We ran optB86b-vdW on substitutional cadmium on the zinc site (Cd_Zn) (site 1 of 4) in MgZnSe2 (Cm) (sublattice concentration 1/8) (remark: doubtful: it includes the strain energy of another functional's geometry) and found that its substitutional energy is 0.26 eV. We ran PBEsol on Ag substituting for Pb (site 2 of 2) in Pb3CdTe4 (Cmmm) (1 in 12) and found that its substitutional energy is 1.34 eV. When substitutional cesium on the rubidium site (Cs_Rb) in RbF2 (I4/mmm) (sublattice concentration 1/8) is calculated with HSE06 (remark: doubtful: it includes the strain energy of another functional's geometry), the substitutional energy is -0.35 eV. We ran r2SCAN on substitutional cobalt on the iridium site (Co_Ir) in V6IrNi (Pm-3) (sublattice concentration 1/4) and found that its substitutional energy is 1.56 eV. We ran PBEsol on substitutional magnesium on the indium site (Mg_In) in Yb2Pd2In (P4/mbm) (sublattice concentration 1/6) and found that its substitutional energy is 0.59 eV. When substitutional tungsten on the indium site (W_In) in yttrium indium oxide (P6_3cm) (sublattice concentration 1/6) is calculated with PBEsol, the substitutional energy is 0.78 eV. When substitutional chromium on the copper site (Cr_Cu) in delafossite LaCuO2 (R-3m) (sublattice concentration 1/8) is calculated with mBEEF (remark: doubtful: it includes the strain energy of another functional's geometry), the substitutional energy is 0.04 eV. We ran r2SCAN+rVV10 on substitutional cadmium on the indium site (Cd_In) in Nb4InGaB2 (P-6m2) (sublattice concentration 1/4) and found that its substitutional energy is 0.77 eV. When substitutional chlorine on the tellurium site (Cl_Te) (site 1 of 3) in Sr6SeTe5 (C2/m) (sublattice concentration 1/15) is calculated with r2SCAN (remark: doubtful), the substitutional energy is 0.02 eV. We ran PBEsol on substitutional barium on the strontium site (Ba_Sr) (site 3 of 3) in Sr5Au4Ge (P4/mmm) (sublattice concentration 1/20) and found that its substitutional energy is 0.09 eV. When Zn substituting for Al (site 1 of 2) in MnAl3 (I4/mmm) (1 in 27) is calculated with HSE06 (remark: doubtful: it includes the strain energy of another functional's geometry), the substitutional energy is 0.29 eV. When substitutional lutetium on the scandium site (Lu_Sc) in La2ScAlO6 (P2_1/c) (sublattice concentration 1/4) is calculated with r2SCAN+D3(BJ)-ATM, the substitutional energy is 0.71 eV. When substitutional sulfur on the oxygen site (S_O) in eta-carbide-type Ti4Ni2O (sublattice concentration 1/4) is calculated with PBEsol, the substitutional energy is 3.68 eV. We ran PBEsol on substitutional sodium on the palladium site (Na_Pd) in L12 FePd3 (sublattice concentration 1/24) and found that its substitutional energy is 1.23 eV. We ran r2SCAN on S substituting for O in Ba2ScZrO6 (Fm-3m) (1 in 18) and found that its substitutional energy is 3.03 eV. We ran r2SCAN on Cu substituting for Au in Mg2AuGa2 (C2/m) (1 in 6) and found that its substitutional energy is 0.90 eV. When As substituting for Si in MoIrSi (Pnma) (1 in 8) is calculated with MACE-MPA-0 (machine-learned potential), the substitutional energy is 1.13 eV. When P substituting for Sn in Ca2SnO4 (Pbam) (1 in 4) is calculated with PBEsol, the substitutional energy is 1.25 eV. We ran MACE-MPA-0 (machine-learned potential) on In substituting for Pd (site 2 of 3) in Zr3Pd4 (R-3) (1 in 16) and found that its substitutional energy is 0.69 eV. We ran PBEsol on substitutional phosphorus on the carbon site (P_C) (6-fold site) in Al8C3N4 (R-3m) (sublattice concentration 1/9) and found that its substitutional energy is 1.65 eV. We ran rev-vdW-DF2 on W substituting for In in β-InSe (P63/mmc) (1 in 16) and found that its substitutional energy is 3.61 eV. We ran r2SCAN on substitutional lanthanum on the strontium site (La_Sr) (next to 12 Al, 1 Ca and 3 Sr) in Sr3CaAl8 (Cm) (sublattice concentration 1/9) (remark: doubtful: it includes the strain energy of another functional's geometry) and found that its substitutional energy is -0.75 eV. When substitutional molybdenum on the mercury site (Mo_Hg) in cinnabar-type mercury selenide (sublattice concentration 1/12) is calculated with r2SCAN+rVV10 (remark: doubtful), the substitutional energy is 1.23 eV. When substitutional magnesium on the gallium site (Mg_Ga) (site 1 of 2) in In3GaO6 (R-3) (sublattice concentration 1/4) is calculated with PET-OMat-S (machine-learned potential), the substitutional energy is -0.53 eV. When substitutional zirconium on the titanium site (Zr_Ti) in ferric titanate (C2/c) (sublattice concentration 1/4) is calculated with r2SCAN, the substitutional energy is -0.70 eV. We ran PET-OMat-S (machine-learned potential) on Ir substituting for Co in CoPt7 (Fm-3m) (1 in 4) and found that its substitutional energy is 0.71 eV. We ran r2SCAN on substitutional tungsten on the platinum site (W_Pt) in L12 Fe3Pt (sublattice concentration 1/8) and found that its substitutional energy is 2.67 eV. We ran PBEsol on Cl substituting for O (next to 1 Ir and 1 W) in NbWIrO9 (P3) (1 in 27) and found that its substitutional energy is 0.65 eV. We ran HSE06 on substitutional gallium on the magnesium site (Ga_Mg) (site 1 of 2) in β-magnesium molybdate (sublattice concentration 1/8) (remark: doubtful: it includes the strain energy of another functional's geometry) and found that its substitutional energy is 4.37 eV. We ran r2SCAN on substitutional zirconium on the copper site (Zr_Cu) in stannite-type CZTSe (sublattice concentration 1/10) and found that its substitutional energy is -0.32 eV. When substitutional rhodium on the niobium site (Rh_Nb) in D022 niobium trialuminide (I4/mmm) (sublattice concentration 1/9) is calculated with r2SCAN, the substitutional energy is 0.42 eV. We ran r2SCAN on substitutional manganese on the silicon site (Mn_Si) in α-iron disilicide (sublattice concentration 1/16) and found that its substitutional energy is 0.30 eV.